Relaxed structures from a DFT study of atomic H adsorbed on Al/Co-terminated CoAl(110) precovered with 6.6 CH3 per nm²

They can include metastable forms and reference structures, such as a clean host or a free molecule. Learned potentials proposed many of the starting structures, and made any amorphous part.

A slab (Al32C6Co32H19), relaxed in rev-vdW-DF2 with the first 32 atoms held:
89
Lattice="9.8332 0 0 -3.2777 9.2708 0 0 0 22.5" pbc="T T F"
Al 0 0 6
Co 2.458 0 6
Al 4.917 0 6
Co 7.375 0 6
Co -0.819 2.318 6
Al 1.639 2.318 6
Co 4.097 2.318 6
Al 6.555 2.318 6
Al -1.639 4.635 6
Co 0.819 4.635 6
Al 3.278 4.635 6
Co 5.736 4.635 6
Co -2.458 6.953 6
Al 0 6.953 6
Co 2.458 6.953 6
Al 4.917 6.953 6
Co 0.819 1.159 8.007
Al 3.278 1.159 8.007
Co 5.736 1.159 8.007
Al 8.194 1.159 8.007
Al 0 3.477 8.007
Co 2.458 3.477 8.007
Al 4.917 3.477 8.007
Co 7.375 3.477 8.007
Co -0.819 5.794 8.007
Al 1.639 5.794 8.007
Co 4.097 5.794 8.007
Al 6.555 5.794 8.007
Al -1.639 8.112 8.007
Co 0.819 8.112 8.007
Al 3.278 8.112 8.007
Co 5.736 8.112 8.007
Al 4.915 0.017 10.047
Al 1.633 2.32 9.979
Co 4.093 2.323 9.999
Al 6.547 2.316 9.982
Co 9.012 2.313 9.988
Co 0.808 4.64 9.984
Al 3.253 4.648 10.035
Co 5.71 4.64 9.986
Al 8.175 4.632 10.017
Co -2.455 6.958 10.009
Co 2.461 6.965 10.014
Al 4.909 6.96 10.047
Co -0.813 9.268 10.011
Co 4.116 9.265 10.018
Al 0.009 0.004 10.051
Al -0.011 6.96 10.057
Co 7.22 3.441 11.944
Co 2.296 3.458 11.945
Al 8.216 1.186 12.046
Co 0.811 1.32 11.971
Co 5.735 1.313 11.99
Al -0.131 3.562 12.035
Al 4.787 3.567 12.047
Co -0.908 5.778 12.018
Al 1.565 5.818 12.029
Al 6.528 5.771 11.982
Al 3.203 8.194 12.033
Al 3.293 1.17 12.053
Co 4.012 5.808 12.098
Al -1.677 8.134 12.088
Co 0.791 8.162 12.082
Co 5.744 8.158 12.105
H 4.544 7.223 12.882
C 2.062 2.042 13.628
C 6.979 2.068 13.624
H 5.987 1.631 13.935
C -0.432 5.103 13.927
H 1.071 1.649 13.974
H 2.091 3.107 13.967
H 6.979 3.12 13.999
C 4.39 4.945 13.967
C 6.68 8.108 13.978
C 1.003 8.17 14.117
H 2.822 1.511 14.24
H 7.739 1.53 14.229
H 4.553 3.872 14.226
H -2.077 8.254 14.24
H -0.433 4.041 14.26
H 0.486 5.534 14.362
H 3.463 5.204 14.503
H 5.231 5.469 14.451
H -1.291 5.551 14.453
H 6.419 7.156 14.468
H 1.859 7.586 14.5
H 6.173 8.925 14.513
H 1.127 9.186 14.526
H 0.099 7.733 14.57

A slab (Al32C6Co32H19), relaxed in rev-vdW-DF2 with the first 32 atoms held:
89
Lattice="9.8332 0 0 -3.2777 9.2708 0 0 0 22.5" pbc="T T F"
Al 0 0 6
Co 2.458 0 6
Al 4.917 0 6
Co 7.375 0 6
Co -0.819 2.318 6
Al 1.639 2.318 6
Co 4.097 2.318 6
Al 6.555 2.318 6
Al -1.639 4.635 6
Co 0.819 4.635 6
Al 3.278 4.635 6
Co 5.736 4.635 6
Co -2.458 6.953 6
Al 0 6.953 6
Co 2.458 6.953 6
Al 4.917 6.953 6
Co 0.819 1.159 8.007
Al 3.278 1.159 8.007
Co 5.736 1.159 8.007
Al 8.194 1.159 8.007
Al 0 3.477 8.007
Co 2.458 3.477 8.007
Al 4.917 3.477 8.007
Co 7.375 3.477 8.007
Co -0.819 5.794 8.007
Al 1.639 5.794 8.007
Co 4.097 5.794 8.007
Al 6.555 5.794 8.007
Al -1.639 8.112 8.007
Co 0.819 8.112 8.007
Al 3.278 8.112 8.007
Co 5.736 8.112 8.007
Al 4.91 0.003 9.976
Al 1.614 2.317 10.021
Co 4.08 2.324 9.984
Al 6.535 2.322 10.022
Co 8.999 2.313 9.99
Co 0.822 4.647 10.019
Co 5.727 4.654 10.021
Co -2.445 6.95 10.005
Co 2.473 6.959 10.011
Al 4.927 6.96 10.034
Co -0.824 9.264 9.996
Co 4.105 9.264 9.994
Al 6.551 9.258 9.983
Al -1.639 4.635 10.059
Al 3.268 4.645 10.062
Al 0.016 6.96 10.05
Co 0.659 1.112 11.944
Co 5.594 1.141 11.933
Al 3.165 1.225 12.02
Al 8.078 1.226 12.041
Co 2.367 3.438 12.03
Co 7.283 3.448 12.044
Al -0.064 3.477 12.027
Al 4.866 3.469 12.023
Al 6.606 5.784 12.031
Co 0.846 8.247 11.978
Al 3.299 8.153 12.014
Co 5.763 8.21 12.031
Co -0.78 5.828 12.094
Al 1.661 5.843 12.091
Co 4.089 5.815 12.121
Al -1.597 8.097 12.052
H 5.236 6.848 12.865
C -2.822 9.034 13.648
C 2.075 9.03 13.596
H 0.59 0.87 13.846
H 5.384 0.851 13.872
C 2.842 2.633 13.906
C 7.776 2.747 13.938
C 3.228 5.879 14.012
H 1.091 8.653 13.978
C -0.954 6.022 14.12
H 2.826 1.563 14.216
H -2.015 8.534 14.223
H 2.847 8.549 14.226
H 6.071 8.772 14.172
H 7.795 1.682 14.263
H 2.148 5.837 14.286
H 3.772 3.026 14.352
H 1.989 3.075 14.447
H 8.688 3.189 14.375
H 6.911 3.177 14.469
H 3.667 4.999 14.497
H -1.984 5.987 14.518
H 3.613 6.772 14.526
H -0.473 6.924 14.532
H -0.427 5.158 14.557

A slab (Al32C6Co32H19), relaxed in rev-vdW-DF2 with the first 32 atoms held:
89
Lattice="9.8332 0 0 -3.2777 9.2708 0 0 0 22.5" pbc="T T F"
Al 0 0 6
Co 2.458 0 6
Al 4.917 0 6
Co 7.375 0 6
Co -0.819 2.318 6
Al 1.639 2.318 6
Co 4.097 2.318 6
Al 6.555 2.318 6
Al -1.639 4.635 6
Co 0.819 4.635 6
Al 3.278 4.635 6
Co 5.736 4.635 6
Co -2.458 6.953 6
Al 0 6.953 6
Co 2.458 6.953 6
Al 4.917 6.953 6
Co 0.819 1.159 8.007
Al 3.278 1.159 8.007
Co 5.736 1.159 8.007
Al 8.194 1.159 8.007
Al 0 3.477 8.007
Co 2.458 3.477 8.007
Al 4.917 3.477 8.007
Co 7.375 3.477 8.007
Co -0.819 5.794 8.007
Al 1.639 5.794 8.007
Co 4.097 5.794 8.007
Al 6.555 5.794 8.007
Al -1.639 8.112 8.007
Co 0.819 8.112 8.007
Al 3.278 8.112 8.007
Co 5.736 8.112 8.007
Al 4.897 0.019 10.035
Co 7.369 0.002 9.999
Co -0.815 2.312 10.011
Co 4.089 2.327 9.984
Al 6.552 2.322 9.979
Co 0.816 4.631 10.009
Co 5.74 4.639 9.988
Al 3.274 4.655 10.017
Co -2.446 6.937 10.017
Al -0.009 6.957 10.047
Co 2.446 6.976 9.986
Al 4.915 6.961 9.982
Co -0.83 9.264 10.014
Al 6.539 9.267 10.047
Al 1.629 2.325 10.057
Al 8.194 4.625 10.051
Co 5.7 1.318 11.945
Co 4.079 5.952 11.944
Al 3.232 1.219 12.029
Co 7.221 3.43 11.971
Co 2.445 3.565 12.019
Al 4.793 3.572 12.035
Al 1.652 5.828 11.981
Al 6.537 5.764 12.046
Co 5.59 8.061 11.99
Al -1.741 8.154 12.033
Al 3.149 8.203 12.046
Al 8.189 1.14 12.052
Co 0.763 1.168 12.082
Al -0.033 3.504 12.089
Co -0.86 5.771 12.104
Co 0.778 8.186 12.098
H -0.379 7.213 12.882
C 6.958 2.01 13.629
C 5.294 6.637 13.624
C 3.241 3.343 13.926
H 5.374 7.718 13.935
H 5.963 1.627 13.967
H 6.997 3.076 13.974
C -0.5 4.903 13.978
H 4.302 6.285 13.998
C 1.719 8.113 13.966
C 0.827 0.961 14.117
H 7.712 1.47 14.24
H -0.28 3.84 14.239
H 6.054 6.099 14.229
H 2.782 8.326 14.227
H 4.244 3.694 14.259
H 3.136 2.335 14.363
H 1.514 7.142 14.448
H 1.662 0.345 14.499
H -0.091 0.508 14.526
H 2.536 4.008 14.454
H -1.44 5.11 14.512
H 0.311 5.466 14.469
H 1.158 8.893 14.504
H 0.941 1.958 14.57

A slab (Al32C6Co32H19), relaxed in rev-vdW-DF2 with the first 32 atoms held:
89
Lattice="9.8332 0 0 -3.2777 9.2708 0 0 0 22.5" pbc="T T F"
Al 0 0 6
Co 2.458 0 6
Al 4.917 0 6
Co 7.375 0 6
Co -0.819 2.318 6
Al 1.639 2.318 6
Co 4.097 2.318 6
Al 6.555 2.318 6
Al -1.639 4.635 6
Co 0.819 4.635 6
Al 3.278 4.635 6
Co 5.736 4.635 6
Co -2.458 6.953 6
Al 0 6.953 6
Co 2.458 6.953 6
Al 4.917 6.953 6
Co 0.819 1.159 8.007
Al 3.278 1.159 8.007
Co 5.736 1.159 8.007
Al 8.194 1.159 8.007
Al 0 3.477 8.007
Co 2.458 3.477 8.007
Al 4.917 3.477 8.007
Co 7.375 3.477 8.007
Co -0.819 5.794 8.007
Al 1.639 5.794 8.007
Co 4.097 5.794 8.007
Al 6.555 5.794 8.007
Al -1.639 8.112 8.007
Co 0.819 8.112 8.007
Al 3.278 8.112 8.007
Co 5.736 8.112 8.007
Co -0.81 2.321 9.994
Al 1.659 2.325 10.037
Co 4.117 2.318 9.996
Al 6.57 2.316 10.03
Al -1.637 4.634 9.978
Co 0.827 4.637 10.001
Al 3.285 4.642 9.986
Co 5.734 4.637 9.988
Al -0.02 6.948 10.04
Co 2.452 6.949 10
Al 4.904 6.953 10.023
Co 7.354 6.959 9.998
Co -0.831 9.267 10.025
Co 4.098 9.26 10.01
Al 9.831 0.002 10.065
Al 1.626 9.269 10.056
Co 0.881 1.21 12.049
Al 3.316 1.167 12.036
Al 8.203 1.183 12.024
Al 0.09 3.433 12.047
Al 4.992 3.46 12.027
Co 7.472 3.519 11.954
Co 2.552 3.598 11.979
Co -0.898 5.686 11.972
Co 4.038 5.761 11.998
Al 6.521 5.793 11.989
Al 3.199 8.135 12.007
Co 5.772 1.183 12.078
Al 1.557 5.85 12.058
Al -1.7 8.084 12.082
Co 0.73 8.073 12.056
Co 5.708 8.107 12.117
H 4.508 7.109 12.869
C 7.731 4.905 13.598
C 3.748 4.27 13.658
H 7.655 3.794 13.828
C 0.393 1.984 13.929
H 2.761 3.788 13.922
C 1.249 7.383 13.949
C 6.465 8.022 14.039
C 5.653 1.328 14.111
H -1.144 5.23 14.064
H 3.716 5.272 14.129
H 0.424 3.05 14.25
H 4.504 3.695 14.228
H 6.934 5.377 14.204
H 1.273 6.323 14.286
H -2.298 8.096 14.329
H -0.546 1.597 14.363
H 2.161 7.837 14.374
H 6.273 0.521 14.537
H 4.638 1.187 14.521
H 1.235 1.522 14.468
H 6.051 2.269 14.523
H 6.089 7.115 14.536
H 0.385 7.815 14.481
H 5.983 8.884 14.519

A slab (Al32C6Co32H19), relaxed in rev-vdW-DF2 with the first 32 atoms held:
89
Lattice="9.8332 0 0 -3.2777 9.2708 0 0 0 22.5" pbc="T T F"
Al 0 0 6
Co 2.458 0 6
Al 4.917 0 6
Co 7.375 0 6
Co -0.819 2.318 6
Al 1.639 2.318 6
Co 4.097 2.318 6
Al 6.555 2.318 6
Al -1.639 4.635 6
Co 0.819 4.635 6
Al 3.278 4.635 6
Co 5.736 4.635 6
Co -2.458 6.953 6
Al 0 6.953 6
Co 2.458 6.953 6
Al 4.917 6.953 6
Co 0.819 1.159 8.007
Al 3.278 1.159 8.007
Co 5.736 1.159 8.007
Al 8.194 1.159 8.007
Al 0 3.477 8.007
Co 2.458 3.477 8.007
Al 4.917 3.477 8.007
Co 7.375 3.477 8.007
Co -0.819 5.794 8.007
Al 1.639 5.794 8.007
Co 4.097 5.794 8.007
Al 6.555 5.794 8.007
Al -1.639 8.112 8.007
Co 0.819 8.112 8.007
Al 3.278 8.112 8.007
Co 5.736 8.112 8.007
Al 9.832 0.001 9.974
Al 1.618 2.325 10.019
Co 4.084 2.32 9.981
Al 6.528 2.316 10.02
Co 8.994 2.318 9.979
Co 5.731 4.646 10.016
Co 0.804 4.653 10.019
Co -2.439 6.948 10.031
Co 2.473 6.958 10.002
Co -0.815 9.269 9.988
Al 1.635 9.268 9.98
Co 4.098 9.265 9.988
Al 3.267 4.642 10.063
Al 8.175 4.635 10.061
Al 0.008 6.961 10.06
Al 4.929 6.962 10.054
Co 0.674 1.147 11.931
Co 5.579 1.124 11.939
Al 3.159 1.241 12.029
Al 8.073 1.227 12.025
Co 7.262 3.426 12.026
Al -0.059 3.458 12.006
Co 2.37 3.459 12.031
Al 4.844 3.483 12.031
Al 1.639 5.844 12.032
Al -1.591 8.146 12.028
Co 0.835 8.261 11.994
Co 5.762 8.265 11.969
Co -0.859 5.775 12.13
Co 4.105 5.837 12.095
Al 6.543 5.842 12.085
Al 3.322 8.12 12.051
H 0.188 5.261 13.15
C -2.835 9.036 13.585
C 2.082 8.991 13.621
H 0.469 0.857 13.863
C 7.74 2.612 13.902
C 2.864 2.786 13.929
H 1.083 8.564 13.933
H 5.359 0.773 13.989
C -1.872 5.941 13.965
H 6.01 8.656 13.959
C 4.058 5.964 14.132
H 7.785 1.542 14.211
H 6.904 6.238 14.171
H 2.834 8.454 14.235
H -2.068 8.56 14.224
H 2.849 1.726 14.267
H 6.859 2.995 14.443
H 8.647 3.056 14.352
H 3.785 3.212 14.364
H 2.009 3.252 14.448
H -1.738 4.99 14.489
H 3.048 5.814 14.548
H -1.281 6.705 14.49
H 4.443 6.916 14.534
H 4.692 5.169 14.559
